First-principles data

Li$_2$CaSiO$_4$ (lithium calcium orthosilicate) [#121], (001) surface | r²SCAN | ionization energy 5.09 eV
CaY$_2$O$_4$ [#62] | r²SCAN | formation energy -3.63 eV/atom